Hf2TiIrO8, slab cut parallel to the (010) plane, thickness ≈ 10 Å, indexed as {110} in the underlying tetragonal cell by DFT-LDA (remark: doubtful: the smearing may have much effect on the result) => near-Fermi-level density of states (DOS, window half-width ≈ 0.2 eV) 0.461 states/eV per atom, spin polarization around the Fermi energy -18.75 %, largest single-site spin moment (m_max) 0.241 μ_B
FeCoPtNi [#160] by DFT (PBEsol) => ΔE_f 0.04 eV atom⁻¹
In2Ga5Sb7 [#119], Si_Ga defect (site 1 of 3), site fraction 1/10 by DFT-LDA (remark: doubtful: it includes the strain energy of another functional's geometry) => ΔE_sub 1.16 eV
ordered Ta0.5Nb0.5Mo2P3 [#187], As_P defect (next to 3 Mo and 3 Ta), site fraction 1/18 by r2SCAN+SOC (remark: doubtful: it includes the strain energy of another functional's geometry) => ΔE_sub 0.87 eV
Ti2TaAl9 [#2], Zn_Al defect (site 3 of 4), site fraction 1/18 by PET-MAD-S 1.6 (machine-learned potential) => ΔE_sub 0.44 eV
Ti2Mn4Al3 [#164], neutral V_Ti defect, 36-atom supercell, elemental reference states by PET-OMat-S (machine-learned potential) => energy of formation 2.80 eV
MnAuO3 [P21/m], (100) surface, 8.9 Å film by DFT (PBEsol) (remark: not the ground state) => largest single-site spin moment (m_max) 3.128 μ_B
TeI4 (tellurium tetraiodide) [#2], S_I defect (1-fold site), site fraction 1/24 by r2SCAN+D3(BJ) (remark: doubtful: it includes the strain energy of another functional's geometry) => ΔE_sub 1.73 eV
Mg2Zn2Sn3HgTe8 [#5] by DFT (PBEsol) (remark: doubtful) => conduction-band effective mass 0.34 mₑ
CuAsO2 [#2] by sX-LDA => calculated minimum vertical band gap 2.774 eV
Au3Ag2In2 [P-1], (001) surface, 13.2 Å film by WC (remark: doubtful: it includes the strain energy of another functional's geometry) => surface energy per unit area 1.06 J/m^2
Ti2AlO5 (001) [#63], 4.8 Å slab by optPBE-vdW (remark: doubtful: it includes the strain energy of another functional's geometry) => surface energy per unit area 1.54 J/m^2